Calculated properties

r2SCAN ΔSCF run on amorphous In-Ga-Zn-O (In:Ga:Zn = 2:2:1), O atom (neighbours Ga at 1.78 Å (which has 4 O), In at 2.06 Å (5 O); 2.62 Å from the defect) at interstitial H (charge -1; as H on metal; nearest metals In at 1.8 Å, In at 1.9 Å, Ga at 2.7 Å, Ga at 3.2 Å and In at 3.4 Å) (remark: not checked against measurements; a learned potential made the glass; usually not the lowest form at this charge; without the cell's charged background, about 0.2 eV higher per unit of positive charge) finished: O 1s chemical shift in binding energy, referenced to the average of all O sites in the defect-free film = -0.80 eV
PW6B95-D3(BJ)//ωB97X-D3(BJ) run on intermediate in the gas-phase ligand-exchange reaction In(CH₃)₃ + Al(C₂H₅)₃ → In(C₂H₅)(CH₃)₂ + Al(C₂H₅)₂(CH₃), total spin 0, having both the existing and the new bonds (remark: not checked against measurements) finished: enthalpy relative to the separated reactants at 298 K = -64.4 kJ mol⁻¹